* gaseous BF3(OH2), name: aquatrifluoroboron: ωB97X-D3(BJ) zero-point energy 1.028 eV, min. harmonic vib. freq. 70 cm-1, maximum harmonic vibrational wavenumber 3894 cm-1
* gaseous SiCl(OH)2⁻, singlet, anion of: chlorodihydroxosilicon: ωB97X-D3(BJ) zero-point energy 0.775 eV, min. harmonic vib. freq. 60 cm-1, maximum harmonic vibrational wavenumber 3863 cm-1